First-principles data

Cu$_3$Al(021)/InSe(0001) (P$\bar{6}$m2) by r2SCAN+rVV10 (remark: this method failed a lab check: work of separation) -> work of separation 0.45 J/m2
F-43m InP(110) on F-43m AlAs(110) by hybrid DFT (HSE06) -> E$_v$(InP) - E$_v$(AlAs) 0.18 eV